formula & space group & theory & remark & formation energy [eV/atom] & experiment \\
\hline
Cu4SnPbTe6 & #8 & vdW-DF2 & - & -0.16 & - \\
ScWV4 & F-43m & PBEsol & - & 0.12 & - \\
HgBr2 & #156 & LDA & - & -0.79 & HgBr2 (Cmc21): formation enthalpy = -169.45 kJ/mol (298 K) \\
Pb2TeI2 & #166 & RPA@r²SCAN & - & -0.70 & - \\
Ba2Au4ZnGaIn2 & C222 & r2SCAN & - & -0.59 & - \\
GeSe2O8 & #12 & LDA & - & -0.78 & - \\
NbVAu8 & #65 & PET-OMat-S (machine-learned potential) & - & -0.06 & - \\
AuCuInGaTe2Se2 & #1 & optPBE-vdW & - & -0.30 & - \\
Ti3N2 & #160 & HSE06 & doubtful: it includes the strain energy of another functional's geometry & -1.51 & - \\
GeNb2GaSb2 & P-4m2 & MS2 & doubtful: it includes the strain energy of another functional's geometry & -0.45 & - \\
La3Au3SbP2H3 & #146 & LDA & - & -0.88 & - \\
Ti3N4 & C2/m & MS2 & doubtful: it includes the strain energy of another functional's geometry & -1.54 & - \\
MgZrPtAg & F-43m & HSE06 & - & -0.63 & - \\
Ba2CaTe3 & P-3m1 & LDA & - & -1.74 & - \\
YScIn2N4 & #166 & PET-OMat-S+D3(BJ) (machine-learned potential) & - & -0.93 & - \\
Cd4Zn2Se5Te & #8 & r2SCAN & - & -0.74 & - \\
BaBeSbH & #156 & r2SCAN & - & -0.75 & - \\
Sc2B2O4SeS & #8 & r2SCAN & - & -2.58 & - \\
Zr2Ti2PbP & #107 & r2SCAN & - & -0.73 & - \\
Ta2AgPt5 & P4/mmm & BEEF-vdW & - & -0.51 & - \\
CdSn2Se3 & #164 & LDA & doubtful: it includes the strain energy of another functional's geometry & -0.41 & - \\
Hf2Ta2CN3 & #99 & r2SCAN & - & -1.37 & - \\
Au4InSn3 & #25 & r2SCAN & - & -0.18 & - \\
TiMoGe2Si2 & #38 & HSE06 & - & -0.31 & - \\
W2Ti2GeSi7 & #99 & HSE06 & - & -0.33 & - \\
Hf3TeS2H3Br3 & #8 & optB88-vdW & - & -1.32 & - \\
Ca3Zn3Bi2SbH3 & #146 & PBEsol & - & -0.48 & - \\
Cd4SeTe3 & #6 & r2SCAN & - & -0.60 & - \\
Ag2In4Ni2Bi3Sb & #5 & r2SCAN & - & 0.11 & - \\
chalcopyrite AgAlTe2 & - & optB86b-vdW & - & -0.30 & - \\
Ga3As2Sb & P3m1 & LDA & - & -0.23 & - \\
Sc6In4AlGa & #139 & PBEsol & - & -0.51 & - \\